Simulation summary

Zn₇Ti (Fm3̄m, #225) by HSE06 hybrid DFT => calculated band gap 0.00 eV
CdZnTe2 (Pmn21) by PBEsol+D3 => calculated band gap 0.72 eV
RuTa (Cmcm, #63) by r2SCAN meta-GGA => calculated band gap 0.00 eV
HgZn₂MgS₄ (I4̄, #82) by GW (G0W0@HSE06) => calculated band gap 3.08 eV
MgCu2-type Al₂La by PBEsol+SOC => calculated band gap 0.00 eV [measured: band gap 0 eV (a metal, no gap)]
IrFe₃ (P4/mmm, #123), (001)-plane biaxial strain: +1.2% by DFT (PBEsol) => calculated band gap 0.00 eV
Ti5Pb3 (P63/mcm), -1.2% uniaxial strain along [0001] by rSCAN => calculated band gap 0.00 eV
CsSrH3 (Pm-3m), -1% uniaxial strain along [001] by HSE06@PBE => calculated band gap 3.77 eV
Nb₂HfBaO₈ (P3̄m1, #164) by HSE06 hybrid DFT => calculated band gap 5.96 eV
BiInCsH (P3m1, #156), (0001)-plane biaxial strain: -2% by sX-LDA (remark: doubtful) => calculated band gap 0.23 eV
AuInS2 (I-42d), on the lattice of AgInS2 by HSE06 hybrid DFT => calculated band gap 0.28 eV
Ag₅Ni (Cmmm, #65) by HSE06 hybrid DFT => calculated band gap 0.00 eV
Si2H2Cl4 (P21/c), at 2 GPa by PBEsol+D3(BJ) => calculated band gap 4.36 eV
ScHf2TaC4 (P2/m) by AM05 => calculated band gap 0.00 eV
AlB₅N₄P₂ (P6̄m2, #187) by rVV10 => calculated band gap 0.97 eV
MgCa₄Te₅ (R3̄m, #166), at 1.5 GPa by HSE06 hybrid DFT => calculated band gap 2.23 eV
CdPb₃S₂Se₂ (R3m, #160), (112̄0)-plane biaxial strain: -0.75% by HSE12s => calculated band gap 0.96 eV
normal spinel Al₂MgO₄ by HSE06 hybrid DFT => calculated band gap 7.20 eV
Ge₂SiN₄ (I4̄2d, #122), +2% strain along the [001] axis, no transverse cell relaxation by TASK => calculated band gap 3.82 eV
Pb₃Mg₂S₃Se₂ (Imm2, #44) by HSE06 hybrid DFT => calculated band gap 1.05 eV
ZrLiNaF₆ (P312, #149), lattice fixed to that of NaLiTiF₆ by HSE06 hybrid DFT => calculated band gap 9.13 eV
Zn₃SiO (Imma, #74) by HSE06 hybrid DFT => calculated band gap 0.00 eV
MnCo3Pd2Ni2 (P-4m2) by DFT (PBEsol) => calculated band gap 0.00 eV
Ca2TeSe (P4/mmm) by HSE06 hybrid DFT => calculated band gap 0.86 eV